First-principles data

alpha-Tb2S3, at 300 K by r²SCAN => lattice thermal conductivity (a) 2.1 W/(m K), lattice thermal conductivity (b) 4.0 W/(m K), lattice thermal conductivity (c) 1.7 W/(m K)
Ba3TiNb2O9 in P-3m1 by r2SCAN+U => mean phonon frequency (Ba) 111 cm-1, mean phonon frequency (Ti) 280 cm-1, mean phonon frequency (Nb) 239 cm-1, mean phonon frequency (O) 381 cm-1
SrMnOSe in P2_1/m, at 300 K by r²SCAN => lattice thermal conductivity 3.6 W/(m K), isotopically pure lattice thermal conductivity 3.6 W/(m K), lattice thermal conductivity in 100 nm grains 2.6 W/(m K), lattice thermal diffusivity 2.2 mm²/s, isochoric heat capacity 1.67 MJ/(m³ K), heat capacity weighted anharmonic linewidth percent of frequency 2.1
AgBiF4 in P4/mmm by r²SCAN => mean on site force constant (Ag) 54 N/m, mean on site force constant (Bi) 176 N/m, mean on site force constant (F) 65 N/m